* B20 cobalt monosilicide (#198), point defect Mn_Co, 1 in 16: PW91 (remark: doubtful: the moment doesn't fit the electron count, so bands are partly filled on this k-mesh) net spin magnetic moment per cell 1.834 Bohr magnetons, highest spin moment of any atom 0.665 Bohr magnetons
* chalcopyrite silver indium selenide, point defect Pb_In, 1 in 8: DFT (LDA) (remark: doubtful) net spin magnetic moment per cell 0.483 Bohr magnetons, highest spin moment of any atom 0.087 Bohr magnetons
* calcite-type FeBO3 (R-3c), neutral B vacancy, 40-atom cell: DFT-PBE net spin magnetic moment per cell 2.999 Bohr magnetons, highest spin moment of any atom 3.869 Bohr magnetons
* ZB indium phosphide, neutral point defect V_P, 32-atom cell: DFT-PBEsol (remark: doubtful) net spin magnetic moment per cell 0.311 Bohr magnetons, highest spin moment of any atom 0.013 Bohr magnetons
* HfSiC2 (#160), point defect Sb_Si, under +2.25% of biaxial strain in the (0001) plane (on the ordered crystal's own axes), 1 in 7: DFT-PBE (remark: doubtful) net spin magnetic moment per cell 0.997 Bohr magnetons
* ceria (CeO2) (Fm-3m), neutral Cu interstitial, 24-atom cell: DFT (r2SCAN) net spin magnetic moment per cell 1 Bohr magnetons, highest spin moment of any atom 0.153 Bohr magnetons
* cubic STO (#221), substitutional vanadium impurity at the titanium site, 25% V: mBJ net spin magnetic moment per cell 1 Bohr magnetons, highest spin moment of any atom 0.808 Bohr magnetons
* GeBi2Te4, neutral point defect Bi_Te (next to 3 Ge) in a sheet, under +1% of biaxial strain in its plane, 28-atom cell: DFT-PBE (remark: doubtful) net spin magnetic moment per cell 0.000 Bohr magnetons, highest spin moment of any atom 0.000 Bohr magnetons
* Sc2InAlO6 (#146), point defect Ti_Sc (site 1 of 2), 1 in 8: TPSS net spin magnetic moment per cell 1 Bohr magnetons, highest spin moment of any atom 0.830 Bohr magnetons
* ordered MoS0.5Se1.5 (#156), point defect Nb_Mo (next to 6 Se), 1 in 8: PBE+D3(BJ) (remark: doubtful) net spin magnetic moment per cell 0.453 Bohr magnetons, highest spin moment of any atom 0.081 Bohr magnetons
* ordered W0.25Mo0.75O3 (#6), point defect P_O (site 4 of 12), 8.33% P: rVV10 (remark: doubtful: the moment doesn't fit the electron count, so bands are partly filled on this k-mesh) net spin magnetic moment per cell 0.835 Bohr magnetons, highest spin moment of any atom 0.327 Bohr magnetons
* ThO2 (Fm-3m), H substituting for O, 1 in 16: DFT-PBEsol net spin magnetic moment per cell 1 Bohr magnetons, highest spin moment of any atom 0.044 Bohr magnetons